Computed values

Ir₂CuZn (P4mm, tetragonal), +1.5% [100] uniaxial strain
functional: LDA
volume: 13.0 Å^3/atom

NaPtPO₄ (I4/mcm, tetragonal)
functional: MACE-MPA-0+D3(BJ) (machine-learned potential)
volume: 14.4 Å^3/atom

Al₆PAs₂Sb₃ (P3m1, trigonal)
functional: PBEsol
volume: 25.6 Å^3/atom

MgBi₂ZrO₆ (R-3, rhombohedral)
functional: PBEsol
volume: 13.6 Å^3/atom

GeBiF₅ (C2/c, monoclinic)
functional: r2SCAN
volume: 18.8 Å^3/atom

InAlPb₂ (P4/mmm, tetragonal)
functional: HSE06
remark: doubtful: it relaxed to a cell whose proportions differ from the given one's by over 8%
volume: 27.0 Å^3/atom

Eu4Pt (P2/m)
functional: PBEsol
volume: 35.5 Å^3/atom

LaOsSi₃ (I4mm, tetragonal), biaxially strained by -1% in the (001) plane
functional: PBEsol
volume: 17.7 Å^3/atom

Zn₃RhGa₂ (Immm, orthorhombic)
functional: HSE06
volume: 16.3 Å^3/atom

InAlB2Sb2P2 (Pmm2)
functional: r2SCAN
volume: 20.0 Å^3/atom

Ni₃Ge (I4/mmm, tetragonal)
functional: PET-OMat-S (machine-learned potential)
volume: 11.4 Å^3/atom

YAgSeS (P3m1, trigonal)
functional: r2SCAN+SOC
volume: 24.8 Å^3/atom